Calculated properties

| Compound | Space group | Case | Functional | Remark | Result |
|---|---|---|---|---|---|
| cubic Ta | Im-3m, cubic | Y$_\text{Ta}$, substitution level 1/32 | rev-vdW-DF2 | doubtful: it includes the strain energy of another functional's geometry | substitution energy 1.85 eV |
| WMo2Al | P42/mmc | - | DFT-r2SCAN | - | formation energy -0.20 eV/atom |
| L12 Ni$_3$Fe | Pm-3m, cubic | Ti$_\text{Fe}$, 25% Ti substitution | DFT-PBEsol | - | lattice constant a 3.508 Å; mean distance from the doped site to its 12 nearest neighbours 2.501 Å; change in volume per atom 1.795 % |
| Sc2Ru3Al | Cmmm | (100) surface, 6.5 Å film | rev-vdW-DF2 | - | work function 4.57 eV |
| orthorhombic HfVSn$_2$O$_8$ | Immm, orthorhombic | - | DFT-r2SCAN | - | shear modulus (Hill average) 103.4 GPa; Young's modulus (Hill average) 268.3 GPa; largest spin moment on one atom 0.889 μB; energy of mixing from VSnO4 and HfSnO4 in the Cmmm structure 24.48 meV/atom; Poisson's ratio (Hill average) 0.298; longitudinal speed of sound in a polycrystal 7.134 km/s |
| rhombohedral LiLuTe$_2$(11-20) surface | R-3m, rhombohedral | 14.7 Å thick film | DFT (LDA) | doubtful: it includes the strain energy of another functional's geometry | surface energy 0.73 J/m2 |
| orthorhombic Zr$_5$NbFe$_3$Zn$_3$ | Cmm2, orthorhombic | - | DFT-PBEsol | - | magnetic moment 0.14 μB/atom |
| trigonal Ce$_2$O$_2$S(11-20) surface | P-3m1, trigonal | 3.9 Å thick film | DFT-PBEsol | - | mean distance to the nearest neighbour 2.281 Å; distance between the film's outermost nuclei 2.042 Å; shortest distance between two atoms 2.149 Å |
| tetragonal RbLiZnS$_2$ | I-4m2, tetragonal | - | DFT-PBEsol | doubtful: it relaxed to a cell whose proportions differ from the given one's by over 8% | electron effective mass 0.25 m_e |
| TaTe3 | P21/m | - | rVV10 | without LO-TO splitting | highest zone-center phonon 187 cm-1 |
| hexagonal Li$_2$NbVSe$_4$(11-20) surface | P-6m2, hexagonal | 8.6 Å thick film | HSE12s | doubtful | electron affinity 4.46 eV |
| tetragonal NiAl$_2$(100) surface | I4/mmm, tetragonal | 10.0 Å thick film | DFT-r2SCAN | - | surface energy 1.68 J/m2 |
| kesterite-type Cu$_2$ZnGeTe$_4$ | - | Re$_\text{Cu}$ (site 2 of 2), substitution level 1/8 | optB88-vdW | doubtful: it includes the strain energy of another functional's geometry | substitution energy 3.00 eV |
| tetragonal Fr$_2$AsCl$_5$ | I4mm, tetragonal | S$_\text{Cl}$ (site 2 of 2), substitution level 1/20 | DFT-PBEsol | - | net spin moment of the cell 1 μB; largest spin moment on one atom 0.207 μB |
| hexagonal Y$_3$CuAl$_3$Si$_2$ | P-62m, hexagonal | - | PET-OMAD-S (machine-learned potential) | - | elastic constant C44 78.68 GPa; Poisson's ratio (Hill average) 0.240; longitudinal speed of sound in a polycrystal 5.886 km/s; transverse speed of sound in a polycrystal 3.444 km/s; elastic Debye temperature 428.8 K |
| monoclinic Ga$_2$AlN$_3$ | Pm, monoclinic | neutral V$_\text{N}$ (site 6 of 6), 24-atom cell, chemical potentials of the pure elements | DFT-PBEsol | - | formation energy 3.43 eV |
| monoclinic ordered SnS$_{1.6}$Se$_{0.4}$ | C2/m, monoclinic | - | r²SCAN+D3(BJ)-ATM | - | volume 23.9 Å³/atom |
| cubic Sc$_2$CoGa(110) surface | Fm-3m, cubic | 6.8 Å thick film | DFT-r2SCAN | not the ground state; doubtful: it includes the strain energy of another functional's geometry | surface energy 1.56 J/m2 |
| Ga5Al2P4Sb3 | Cm | S substituting for Sb (site 2 of 3), 1 in 9 | PET-OMat-S (machine-learned potential) | - | substitution energy -0.96 eV |
| tetragonal Co$_3$Zn(110) surface | P4/mmm, tetragonal | 3.6 Å thick film | SOGGA | - | work function 4.53 eV |
| 1T-NbSe$_2$ | - | Zr$_\text{Nb}$, 25% Zr substitution | SG4 | - | density of states within about 0.4 eV of the Fermi level 0.550 states/eV per atom |
| monoclinic Y$_2$CrMnO$_6$(010) surface | P2$_1$/c, monoclinic | 11.3 Å thick film | DFT-r2SCAN | not the ground state | surface energy 1.36 J/m2 |
| monoclinic La$_4$SbP$_2$Se | P2/m, monoclinic | neutral O$_\text{i}$, 32-atom cell, chemical potentials of the pure elements | DFT-PBEsol | - | formation energy -3.22 eV |
| hexagonal SrAl$_2$O$_4$ | P6$_3$, hexagonal | P$_\text{O}$ (site 2 of 4), substitution level 1/24 | DFT-PBEsol | - | lattice constant a 8.982 Å; lattice constant c 8.398 Å; mean distance from the doped site to its 2 nearest neighbours 2.305 Å; change in volume per atom 1.955 % |
| orthorhombic ZrPt$_7$Ge$_2$ | Fmmm, orthorhombic | - | DFT-PBEsol | - | density of states within about 0.4 eV of the Fermi level 0.281 states/eV per atom |
| orthorhombic ordered Sc$_2$LiAl$_{1.5}$Ga$_{0.5}$ | Amm2, orthorhombic | - | HSE12s | - | volume 20.1 Å³/atom |
| tetragonal ordered Ga$_{0.5}$Al$_{0.5}$As$_{0.25}$Sb$_{0.75}$ | P-4m2, tetragonal | Zn$_\text{Ga}$, substitution level 1/8 | r²SCAN+D3(BJ)+SOC | doubtful: it includes the strain energy of another functional's geometry | substitution energy 0.51 eV |
| trigonal MgLaAg | P31m, trigonal | - | DFT-r2SCAN | - | density of states within about 0.4 eV of the Fermi level 0.889 states/eV per atom |
| rhombohedral ordered Ge$_{0.125}$Si$_{0.875}$ | R-3m, rhombohedral | N$_\text{Ge}$, biaxially strained by +0.8% in the (0001) plane ({111} in cubic notation), substituted fraction 1/4 | SevenNet-l3i5 (machine-learned potential) | - | substitution energy 0.44 eV |
| rhombohedral MgPb$_2$Sn$_2$S$_5$ | R3m, rhombohedral | Se$_\text{S}$ (site 3 of 5), substitution level 1/15 | MN15 | - | calculated widest gap near the Fermi level 1.656 eV; calculated gap between filled and empty levels 1.656 eV |
| hexagonal NbAu$_2$ | P6/mmm, hexagonal | - | DFT-HSE06 | - | density of states within about 0.4 eV of the Fermi level 0.257 states/eV per atom |
| triclinic ordered ReS0.5Se0.5Te | P-1 | 2D sheet, 2 layers | r²SCAN+D3(BJ) | - | cleavage energy 0.44 J/m2 |